* amorphous In-Ga oxide (In:Ga = 2:1), In atom (neighbours O at 2.12, 2.14, 2.17, 2.23, 2.23 and 2.43 Å; nearest metal Ga at 3.13 Å; 4.7 Å from the defect) at an O vacancy (charge +1; the missing O was bonded to 2 In and 1 Ga; nearest metals Ga at 1.8 Å, In at 2.1 Å, In at 2.3 Å, In at 3.2 Å and Ga at 3.3 Å): HSE06 on r2SCAN geometries (remark: not checked against measurements; a learned potential made the glass; the structure isn't a minimum in HSE06; it may ionize in a larger cell; this method's Ga and In couplings were 30 to 70% too small in two measured radicals; the isotropic part lacks core polarization; this form is never the stable one in HSE06) Fermi contact term for ¹¹⁵In 153 MHz, principal value of A(¹¹⁵In) with the smallest magnitude 150 MHz, ¹¹⁵In hyperfine coupling tensor principal component (intermediate in magnitude) 151 MHz, largest-magnitude eigenvalue of the In-115 hyperfine matrix 156 MHz
* amorphous phase of In-Ga-Zn-O with 1:1:2 cation stoichiometry, O atom (neighbours Ga at 1.83 Å (which has 4 O), Ga at 1.85 Å (4 O), Zn at 2.14 Å (4 O); 3.19 Å from the defect) at an O vacancy (charge 0; the missing O was bonded to 1 In and 2 Zn; nearest metals Zn at 1.9 Å, Zn at 2.0 Å, Ga at 2.7 Å, In at 2.7 Å and Zn at 3.5 Å): HSE06 ΔSCF on r2SCAN geometries (remark: not checked against measurements; a learned potential made the glass) ΔBE(O 1s) relative to the O mean in the defect-free film 0.37 eV
* gaseous SnCl4(py), name: tetrachloro(pyridine)tin: binary-encounter-Bethe (BEB) theory on G0W0 levels//ωB97X-D3(BJ) (remark: not checked against measurements) position of the maximum in the electron ionisation cross-section 70 eV
* C* on N-precovered, Al/Sc-terminated Al$_{3}$Sc(111) (13.8 N/nm²), A = 1.16 nm²: RPBE//rev-vdW-DF2 (remark: the same calculation in rev-vdW-DF2 missed its lab check on clean surfaces; the surface itself rearranges; the layer rearranges into a higher form than its reference, and a lower one may exist; an adsorbed atom has sunk below the surface; an adsorbed state may be short-lived; the layer has a lower arrangement that the search missed; the layer is metastable; the clean surface was searched harder than the layer) change in adsorption energy relative to the clean surface (positive = weaker binding) 1.18 eV
* bare (-111) surface of monoclinic ZrO$_{2}$, Cl atom (bonded to Al, and to Zr of the surface) of intact adsorbed AlMe2Cl, coverage = 0.75/nm2: r2SCAN ΔSCF on r2SCAN+rVV10 geometries (remark: its lab check passed, but had no case like this) Cl 2p3/2 BE (vs. E$_{vac}$ of the adsorbate-free surface, one-point calibration to experiment) 204.09 eV
* GaF$_{3}$(s) in R-3c, etch reaction GaF3(s) + 2 CH3SH(g) → GaF(SCH3)2(g) + 2 HF(g): RPBE//r2SCAN+rVV10 (remark: only r2SCAN+rVV10 has a lab check's verdict) overall reaction energy, normalised to the number of atoms removed 0.79 eV
* single-layer GaSe-structured AlS atop a polar single layer of α-In$_{2}$Se$_{3}$-structured Ga$_{2}$S$_{3}$, 1×1 over 1×1 cells, polar monolayer strained to match, polarization oriented toward GaSe-type AlS on the side with the fourfold-coordinated metal: HSE06 on r2SCAN+rVV10 geometries (remark: not checked against measurements) conduction band offset (GaSe-type AlS's edge minus the polar layer's) -0.896 eV, conduction band edge of GaSe-type AlS relative to the vacuum below the polar layer -5.633 eV
* lone Cl ad-atom on Cu(110): r2SCAN+rVV10 (remark: this method missed its lab check on barriers) E$_{d}$ (hopping, easiest direction) 0.199 eV
* CoSi$_{2}$ thermal ALD (Co(Me-amd)2/purge/Si$_{3}$H$_{8}$/purge) on CoSi$_{2}$(110) with mixed Co/Si termination, doses: 10 Pa for 2 s then 100 Pa for 10 s, with 5 s purges, Me-amd: N,N'-dimethylacetamidinate: a mean-field microkinetic model on r2SCAN+rVV10//rev-vdW-DF2 (worse than guessing on published processes) (remark: this model missed its lab check; the model has no sink for the precursor's carbon, so any that stays limits growth; the precursor may be bound too weakly, as this method favours another spin; no growth of CoSi2, with solid Si3N4 favoured; that may be false, as this functional puts deposition too far uphill) net per-cycle Co growth at 100 °C 0.00 atoms/nm², net per-cycle Si growth at 100 °C 0.00 atoms/nm²
* Hf$_{0.5}$Zr$_{0.5}$O$_{2}$:N,F in the polar Pca21 orthorhombic phase, 1.56% N and 1.56% F anion-site substitution, σ = 0, Hf$_{16}$Zr$_{16}$O$_{62}$NF SQS (one configuration), homogeneous P reversal through P4_2/nmc: r²SCAN (remark: not checked against measurements) ΔE$_{sw}$ (switching barrier) 64.1 meV per formula unit, relative energy of the reversed state (initial state = 0, dopants not redistributed) 2.0 meV per formula unit, P$_{sp}$ (half the switching charge along c) 50.4 μC cm⁻²
* the aqueous cleavage of the Ge-O bond of Ge(OH)3-OSiH3 (a cluster model of SiGe's oxide) by OH⁻, 1 further explicit water, etchant at 1 mol/L, associative path: ωB97M-V/C-PCM//B3LYP-D4 (remark: this method missed its lab check; the change with temperature is unreliable; with so few waters the barrier may be far off) decadic logarithm of the Eyring–Polanyi rate per bond in s⁻¹ at 80 °C with etchant at 1 mol dm⁻³ 9.1
* reaction CH3OH* → CH3* + OH* on Ru(10-15) precovered with 1.2 dmpd per nm², 1.69 nm² cell, dmpd: 2,4-dimethylpentadienyl: r2SCAN+rVV10//rev-vdW-DF2 (remark: not checked against measurements) reaction energy E$_{rxn}$, non-interacting separate adsorbates -1.25 eV
* Al7 B1 N8 in Cm, Re incorporated on the B sublattice, ordered phase of the alloy: r2SCAN with HSE06 band edges (remark: a charge may not be stable) most positive stable charge state 4 e
* amorphous In-Zn oxide (In:Zn = 1:5), O atom (bonded to 1 In and 3 Zn; 3.36 Å from the defect) at an O vacancy holding two H (charge +2; as one H on metal and a hydroxyl; the missing O was bonded to 2 In and 2 Zn; nearest metals Zn at 1.9 Å, Zn at 1.9 Å, In at 2.6 Å, In at 2.9 Å and Zn at 3.3 Å): r²SCAN (remark: not checked against measurements; a learned potential made the glass; without the cell's charged background, about 0.2 eV higher per unit of positive charge; with the core hole its sign may differ) initial-state oxygen 1s core-electron binding energy minus its mean value in the film without defects 0.23 eV, ΔE$_{B}$(O 1s, initial state) with respect to the same site in the defect-free cell 0.25 eV
* aminated monoclinic HfO2(001), with 3.8 bridging NH2 and 3.8 bridging OH per nm², F atom (bonded to Hf of the surface; accepting an H bond from N; one of 2 alike) of reacted XeF2 (split into Xe (with no bond to the surface) and 2 × F (on Hf)), coverage 0.95 per nm²: r2SCAN+rVV10 (remark: the surface is metastable, as it has a lower form; other products may be lower) distance from adsorbate F to the bonded surface Hf atom 2.01 Å, hydrogen-bond distance to the H of the donor N–H group 2.00 Å, perpendicular height above the outermost heavy atom of the adsorbate-free substrate 0.3 Å
* a-Si$_{2}$N$_{2}$O (1.7 NH$_{2}$ nm⁻², 3.4 OH nm⁻², 3.4 NH nm⁻²), etch step (*N)(*O)2Si(OH) + H2O(g) → (*O)2Si(OH)2 + *NH (H2O breaking the Si-N back bond), scission of the 1.71 Å bond at the Si with starting bonds Si-O 1.62, 1.63, 1.63 Å and Si-N 1.71 Å, in-plane cell area 1.18 nm²: RPBE//r2SCAN+rVV10 (remark: not checked against measurements; its edge-sharing tetrahedra may be unusually reactive; one patch of a glass that a learned potential made; one site of one small amorphous model; the surface is metastable, as it has a lower form) E(product) − E(separated reactants) 0.45 eV
* SiMe3(NMe2) adsorbed on AlN(0001), with three F for every four top Al atoms, molecularly adsorbed at 1.00 per nm²: r2SCAN+rVV10 (remark: not checked against measurements; the slab has an unscreened polarization field; a bond of the surface opens) adsorbate binding energy E$_{b}$ (more negative = stronger binding) -2.40 eV
* Bi at the Σ3 (112)[1-10] symmetric tilt grain boundary in bcc Mo, substituting on the most open Mo site, one solute atom per 0.73 nm²: r²SCAN (remark: this method missed its lab check) segregation energy relative to a substitutional site in bulk Mo (negative = favorable segregation) -0.47 eV
* zinc-blende gallium phosphide, complex of N incorporated on the P sublattice and a missing P atom, charge +3, atom: Ga with 1 N at 1.95 Å and 2 P at 2.34 Å, 2.0 Å from the defect: r²SCAN net Bader charge on Ga in the ground state 0.96 e, shift in the QTAIM atomic charge of Ga from its value in the defect-free crystal 0.16 e
* the aqueous cleavage of the Zr-O bond of Zr(OH)2F-OZr(OH)3 (a cluster model of ZrO2) by OH⁻, 3 further explicit waters, etchant at 1 mol/L, hydrolysis: PBE0-D3(BJ)/SMD//B3LYP-D4 (remark: this method missed its lab check; includes the metal's uptake of water; the metal may hold too few waters; forms with a further bridge, which can be much lower, were left out) reactant-complex free energy at 25 °C, referenced to the free reactants -97.4 kJ/mol, Gibbs energy of activation Δ‡G from separated reactants (zirconium–oxygen bond cleavage, T = 25 °C) -52.1 kJ/mol
* α-Al2O3 in R-3c, C on O's site next to Ga on Al's site, charge +2, atom: Al with 5 O at 1.78 to 2.02 Å and 1 C at 2.05 Å, 2.0 Å from the defect: PBEsol ΔSCF on r2SCAN geometries (remark: such values missed their lab check, which had only other elements) Al 2p XPS chemical shift relative to the defect-free host 0.77 eV
* HfSiO$_{4}$ in the amorphous state, reaction Si-O + CH3OH → Si-OCH3 + H-O of one molecule with one Si-O bond, local environment of one typical 1.63 Å bond: 4 O around the attacked Si, 1 Si and 1 Hf around the departing O, with a 137° bond angle at the latter: transition-state theory on r2SCAN+rVV10 (remark: not checked against measurements; a learned potential made the glass; other bonds change too; the search is unsure in glasses with a metal; the highest of 2 saddles; the attacked bond doesn't fully break; a higher saddle may lie on the way; no tunnelling or back reaction) log10 of the number of reactions per bond per second at 400 °C when equilibrated with the gas at 1 bar -13.3, log10 of the number of reactions per bond per second at 900 °C when equilibrated with the gas at 1 bar -6.6
* the aqueous oxidation of the Ge-Si bond of Ge(SiH3)3-SiH3 (a cluster model of SiGe) by HO2⁻, 3 further explicit waters, etchant at 1 mol/L, multistep oxidation: ωB97M-V/SMD//B3LYP-D4 (remark: this method missed its lab check; a lower path may exist; ωB97M-V's barriers for Ge and SiGe are far above those from measured etch rates) electronic part (gas phase) of the Gibbs activation barrier at 25 °C 60.9 kJ/mol, implicit solvation term in ΔG‡ (25 °C) -15.2 kJ/mol, zero-point component ΔE$_{ZPE}$ of the Gibbs activation energy at 25 °C -8.3 kJ/mol, thermal enthalpy correction to ΔG‡ (excluding ZPE) at 25 °C 2.0 kJ/mol, entropy term (-TΔS) of the free energy barrier at 25 °C -5.6 kJ/mol
* F_i defect in amorphous In-Ga oxide, cation ratio In:Ga = 1:1, site where it relaxes to a fluoride ion in the -1 charge state, d(F–In) = 2.18, 2.23, 2.28 Å, E$_{F}$ = E$_{C}$, μ_F = ½E(F$_{2}$): HSE06 (remark: a learned potential made the glass; not checked against measurements; one site in one model) E$_{f}$ (q = -1) -2.78 eV